Simulation summary

Task: estimate the r2SCAN+SOC result for Mo2CoRu (I4/mmm).
Answer: magnetocrystalline anisotropy constant 0.11 MJ/m³ and magnetic anisotropy ΔE 0.039 meV per magnetic atom